DFT results

Calculations on a slab model of the (010) surface of TiGe2 (titanium digermanide) (about 11 Å thick, with Si for the outermost Ge) with DFT-r2SCAN yield a DOS near EF (about ±0.2 eV) of 0.489 states/eV per atom.

Calculations on HfZrN2 (space group C2/m) with DFT-r2SCAN yield a DOS near EF (about ±0.2 eV) of 0.246 states/eV per atom.

With RPBE, we obtain for Ru3Sb (space group Pm-3m) a DOS near EF (about ±0.2 eV) of 1.658 states/eV per atom.

With DFT (LDA), we obtain for a slab model of the (110) surface of PtCdPb (about 9 Å thick, with Hg for the outermost Cd) (remark: doubtful) a DOS near EF (about ±0.2 eV) of 0.493 states/eV per atom.

Calculations on a (010) slab of Sn2Si3C2Ge3 (space group Cm) (7.5 Å film) with DFT (LDA) yield a DOS near EF (about ±0.2 eV) of 0.165 states/eV per atom.

With DFT-PBE, we obtain for LaPd2Ge2 (space group I4/mmm) a DOS near EF (about ±0.2 eV) of 0.566 states/eV per atom.

Calculations on a (110) slab of HfTiSi4 (space group F222) (8.4 Å film) with DFT-PBEsol yield a DOS near EF (about ±0.2 eV) of 0.588 states/eV per atom.

With DFT-PBE, we obtain for a (110) slab of VN (vanadium mononitride) (space group F-43m) (7.7 Å film) a DOS near EF (about ±0.2 eV) of 0.905 states/eV per atom.

Calculations on a (100) film of ZrAl3 (about 8 Å thick) with r2SCAN+rVV10 yield a DOS near EF (about ±0.2 eV) of 0.620 states/eV per atom.

With DFT-PBEsol, we obtain for a (010) slab of Pt2GeSi (space group P21/m) (5.5 Å film) a DOS near EF (about ±0.2 eV) of 0.465 states/eV per atom.

Calculations on orthorhombic PtSi (space group Pnma) with DFT (LDA) yield a DOS near EF (about ±0.2 eV) of 0.237 states/eV per atom.

Calculations on a (110) slab of CaF2-type platinum dialuminide (10.4 Å film) with DFT-PBEsol yield a DOS near EF (about ±0.2 eV) of 0.452 states/eV per atom.

Calculations on a (0001) slab of hexagonal close-packed metallic rhodium (17.5 Å film) with DFT-PBE yield a DOS near EF (about ±0.2 eV) of 1.896 states/eV per atom.

Calculations on a (110) slab of TiWGe2Si2 (space group F222) (8.2 Å film) with AM05 yield a DOS near EF (about ±0.2 eV) of 0.597 states/eV per atom.

With DFT-PBE, we obtain for Ag2CuSn (space group P21/m) a DOS near EF (about ±0.2 eV) of 0.245 states/eV per atom.

With DFT-PBE, we obtain for a (100) slab of HfWTe8 (space group P422) (6.5 Å film) a DOS near EF (about ±0.2 eV) of 0.736 states/eV per atom.

Calculations on a (110) slab of MoTi (space group Pm-3m) (8.8 Å film) with WC yield a DOS near EF (about ±0.2 eV) of 1.173 states/eV per atom.

Calculations on a (0001) slab of α-titanium sesquioxide (6.9 Å film) with RPBE yield a DOS near EF (about ±0.2 eV) of 1.315 states/eV per atom.

With DFT-PBEsol, we obtain for a (010) slab of CoCuSi2 (space group Pmn21) (10.4 Å film) a DOS near EF (about ±0.2 eV) of 0.407 states/eV per atom.

Calculations on a (11-20) slab of MnNiSeTe (space group P3m1) (5.8 Å film) with DFT-PBE (remark: doubtful) yield a DOS near EF (about ±0.2 eV) of 0.552 states/eV per atom and a spin polarisation in the vicinity of the Fermi level of 26.43 %.

Calculations on a (10-10) slab of TiVC2 (space group R-3m) (4.3 Å film) with DFT-PBE yield a DOS near EF (about ±0.2 eV) of 0.650 states/eV per atom.

With DFT-PBE, we obtain for a (100) film of IrO2 (about 9 Å thick) a DOS near EF (about ±0.2 eV) of 0.757 states/eV per atom.

Calculations on hcp yttrium with DFT-PBEsol yield a DOS near EF (about ±0.2 eV) of 1.943 states/eV per atom and a mean carrier speed at the Fermi energy of 2.592 10⁵ m/s.

With rev-vdW-DF2, we obtain for a 2D sheet of PbSnGeTe4 (space group R3m) (2 layers) a DOS near EF (about ±0.2 eV) of 0.584 states/eV per atom.